Simulation summary

Formula, Space group, Case, Functional, Remark, Result
hexagonal MoW2TaS8, P-6m2, "point defect Te_S (site 4 of 4), sublattice concentration 1/24", GFN1-xTB (tight binding), -, density of states within about 0.4 eV of the Fermi level 0.248 states/eV per atom
tetragonal EuSrGe4, I-4m2, -, GGA-PBEsol, -, density of states within about 0.4 eV of the Fermi level 1.182 states/eV per atom; spin polarisation near the Fermi level 73.35 %; largest spin moment on one atom 6.522 μB
cubic Ru2P (diruthenium phosphide), Fm-3m, -, LAK, -, density of states within about 0.4 eV of the Fermi level 1.080 states/eV per atom
NbW2MoSe8, P3m1, -, DFT-LDA, -, density of states within about 0.4 eV of the Fermi level 0.216 states/eV per atom
trigonal MoWN2, P3m1, "point defect P_N (next to 1 Mo and 3 W), sublattice concentration 1/18", GGA-PBEsol, -, density of states within about 0.4 eV of the Fermi level 0.647 states/eV per atom
HfTiN2, P4/mmm, "Se substituting for N (next to 2 Hf and 4 Ti), 1 in 16", LAK, -, density of states within about 0.4 eV of the Fermi level 0.390 states/eV per atom
orthorhombic Al6Cu3IrRu4, Amm2, "point defect Ga_Al (site 3 of 6), 16.7% Ga doping", DFT-LDA, -, density of states within about 0.4 eV of the Fermi level 0.508 states/eV per atom
tetragonal Ge2SiC, P-4m2, "point defect Sb_Ge, sublattice concentration 1/16", GGA-PBEsol, -, density of states within about 0.4 eV of the Fermi level 0.136 states/eV per atom
CoAs, Pnma, "(010) surface, 7.0 Å film", GGA-PBE, -, density of states within about 0.4 eV of the Fermi level 0.877 states/eV per atom; spin polarisation near the Fermi level -12.09 %; largest spin moment on one atom 0.295 μB
hexagonal MoW2NbS8, P-6m2, "neutral point defect V_S (site 3 of 4), 36-atom simulation cell", PBE+D3(BJ), -, density of states within about 0.4 eV of the Fermi level 0.203 states/eV per atom
rhombohedral GeSiCSn, R3m, "neutral point defect Sn_Ge, -2% biaxial strain in the (0001) plane of the ordered structure, 28-atom supercell", DFT-LDA, -, density of states within about 0.4 eV of the Fermi level 0.107 states/eV per atom
trigonal Zr2TiN3, P-3m1, "neutral point defect V_Ti, 24-atom simulation cell", GGA-PBEsol, -, density of states within about 0.4 eV of the Fermi level 0.320 states/eV per atom
cubic Ni3CoSi8, Pm-3m, -, PW91, -, density of states within about 0.4 eV of the Fermi level 0.219 states/eV per atom
trigonal WNbSSe3, P3m1, "point defect As_Se (site 3 of 6), 4.17% As doping", GFN1-xTB (tight binding), "doubtful: the cells may differ in a second way, such as a distortion that only some of them made, so their differences needn't come from the stated change", density of states within about 0.4 eV of the Fermi level 0.632 states/eV per atom
trigonal TiZr3Hf2N6, P3m1, -, GGA-PBEsol, -, density of states within about 0.4 eV of the Fermi level 0.334 states/eV per atom
orthorhombic PdAgLiH2, Cmcm, -, r²SCAN, -, density of states within about 0.4 eV of the Fermi level 0.104 states/eV per atom; energy of mixing from Li2PdH2 and Ag2PdH2 in the I4/mmm structure -6.766 meV/atom
monoclinic Al2GaAs3, C2/m, -, WC, -, density of states within about 0.4 eV of the Fermi level 0.426 states/eV per atom
ZrTi3Mo4Si8, C2, "neutral C interstitial, 32-atom cell", r²SCAN, -, density of states within about 0.4 eV of the Fermi level 0.554 states/eV per atom
orthorhombic Ga3InN2As2, Amm2, "neutral point defect V_Ga (site 1 of 2), 32-atom simulation cell", DFT-LDA, -, density of states within about 0.4 eV of the Fermi level 0.155 states/eV per atom
cubic Ti4C3N, Pm-3m, "point defect Bi_Ti (next to 4 C and 2 N), sublattice concentration 1/16", DFT-LDA, -, density of states within about 0.4 eV of the Fermi level 0.277 states/eV per atom
tetragonal HfTi2CN2, I4/mmm, -, GGA-PBE, -, density of states within about 0.4 eV of the Fermi level 0.374 states/eV per atom
tetragonal Zn2InCd3Pt2, I4mm, -, GGA-PBEsol, -, density of states within about 0.4 eV of the Fermi level 0.297 states/eV per atom; energy of mixing from PtCd2Zn and PtIn2Zn in the P4/mmm structure -30.96 meV/atom
tetragonal Al4Ba, I4/mmm, -, r²SCAN, -, density of states within about 0.4 eV of the Fermi level 0.238 states/eV per atom
orthorhombic CoSi (cobalt monosilicide), Pnma, -, GGA-PBE, -, density of states within about 0.4 eV of the Fermi level 0.533 states/eV per atom
hexagonal Zn5Cd, P-6m2, -, r²SCAN, -, density of states within about 0.4 eV of the Fermi level 0.246 states/eV per atom
α-tin(II) oxide, -, "neutral point defect V_O, 32-atom supercell at -0.75% (001) epitaxial strain", vdW-DF, -, density of states within about 0.4 eV of the Fermi level 0.049 states/eV per atom
monoclinic W4VGe3Si7, Cm, "neutral point defect Vac_Si (site 3 of 7), 30-atom simulation cell", DFT-LDA, -, density of states within about 0.4 eV of the Fermi level 0.390 states/eV per atom
Hf, Fm-3m, "neutral Hf vacancy, 27-atom cell", GGA-PBE, -, density of states within about 0.4 eV of the Fermi level 1.408 states/eV per atom
tetragonal Ta2SrBaO6, P4/mmm, "neutral point defect V_O (site 3 of 3), 30-atom simulation cell", r²SCAN, -, density of states within about 0.4 eV of the Fermi level 0.243 states/eV per atom
WNbS4, -, "neutral point defect V_S (next to 2 Nb and 1 W) in a sheet, 36-atom simulation cell", GFN1-xTB (tight binding), -, density of states within about 0.4 eV of the Fermi level 0.507 states/eV per atom
rhombohedral NiCoSi4, R-3m, "neutral point defect Si_Ni, 24-atom simulation cell", GGA-PBE, -, density of states within about 0.4 eV of the Fermi level 0.276 states/eV per atom
monoclinic SnInAg9Au, Pm, -, GGA-PBEsol, -, density of states within about 0.4 eV of the Fermi level 0.290 states/eV per atom